First-principles data

HSE06 hybrid DFT gives a complex of Fe at an interstitial site and substitutional In (Fe_i–In_Si) in Si-I (charge 0, spin 3/2, about C2v symmetry, nucleus: Si with 4 Si at 2.34 to 2.36 Å, 4.57 Å from the atom with the most spin, mean of 4 alike) (remark: the isotropic part lacks core polarization) a smallest-magnitude principal value of the ²⁹Si hyperfine tensor of -3.74 MHz, a ²⁹Si A-tensor principal component of second-largest magnitude of -3.86 MHz and a largest-magnitude principal value of the ²⁹Si hyperfine tensor of -5.27 MHz.